Simulation summary

We ran r2SCAN+rVV10//rev-vdW-DF2 on SiH* → H* + Si* on W(110) (remark: not checked against measurements) and found that its ΔE of reaction with adsorbates at infinite separation is -0.41 eV.
When the reaction C2H3O2* + H2 → AcOH + H* at a full inhibitor layer of acetic acid (bound by AcOH + OH* → C2H3O2* + H2O; 4.1 per nm²) on a-TiO2 with an OH site density of 4.1 sites/nm² (supercell area of 1.46 nm²) is calculated with HSE06-D3(BJ)//r2SCAN+rVV10 (remark: r2SCAN+rVV10 missed its lab check on layers' densities and losses; one patch of a glass that a learned potential made), the energy change of reaction from isolated reactants to adsorbed products is 0.91 eV, the ΔE, separated reactants → separated products is 2.08 eV and the ΔE_des (gaseous product) is 1.18 eV.
When the reaction Al(N(CH3)2)(MeCp)* → Al(MeCp)* + N(CH3)2* on Al/Sc-terminated Al3Sc(111) is calculated with r2SCAN+rVV10//rev-vdW-DF2 (remark: this method puts whole depositions too far uphill), the ΔE of reaction with adsorbates at infinite separation is 0.17 eV.
When the reaction [C6H17N2Si]* + RuCp2 → C5H5* + [C6H17N2Si]Ru(C5H5)* (RuCp2 = bis(cyclopentadienyl)ruthenium) at a full inhibitor layer of bis(dimethylamino)dimethylsilane (bound by SiMe2(NMe2)2 → SiC6H17N2* + ½ H2; 1.9 per nm²) on bare Ru(0001) (1.57 nm² cell) is calculated with rev-vdW-DF2//r2SCAN+rVV10 (remark: not checked against measurements), the energy change of reaction from isolated reactants to adsorbed products is 0.79 eV.